Ba3 In1 O9 Sb2 (P-3m1, no. 164)
functional: r2SCAN meta-GGA
formation energy from the elements: -2.3 eV per atom